amorphous Ga-Zn oxide (Ga:Zn = 5:1), Ga atom (bonded to 6 O; to 5 O without the defect; 2.31 Å from the defect) at interstitial H (charge +1; as a hydroxyl; nearest metals Ga at 2.3 Å, Zn at 2.3 Å, Ga at 2.6 Å, Ga at 2.7 Å and Ga at 2.8 Å) / HSE06 on r2SCAN geometries (remark: such values missed their lab check; a learned potential made the glass; includes a lasting rearrangement of the glass) / quadrupole coupling C_Q of ⁷¹Ga: 17.4 MHz